DFT results

a-InGaZnO₄ (low density, 5.53 g/cc), O atom (bonded to 1 In, 1 Ga and 2 Zn at 1.83 to 2.30 Å), defect-free, melt-quenched sample 6 by LAK on r²SCAN geometries (remark: such values missed their lab check; a learned potential made the glass) -> quadrupole coupling C_Q of ¹⁷O -3.48 MHz
amorphous In-Ga-Zn-O (In:Ga:Zn = 3:1:2), O atom (bonded to 2 In, 1 Ga and 1 Zn; 3.75 Å from the defect) at interstitial H (charge -1; as a hydroxyl; nearest metals Zn at 2.3 Å, Zn at 2.5 Å, In at 2.8 Å, In at 2.8 Å and Zn at 2.9 Å) by LAK on r²SCAN geometries (remark: such values missed their lab check; a learned potential made the glass; it may ionize in a larger cell; metals trap two of the electrons, and in HSE06 such forms are almost never as stable as charge +1) -> quadrupole coupling C_Q of ¹⁷O 1.95 MHz
amorphous In-Ga-Zn-O (In:Ga:Zn = 2:2:1), O atom (bonded to 3 In and 1 Zn at 1.93 to 2.27 Å), defect-free, melt-quenched sample 3 by LAK on r²SCAN geometries (remark: such values missed their lab check; a learned potential made the glass) -> quadrupole coupling C_Q of ¹⁷O 1.37 MHz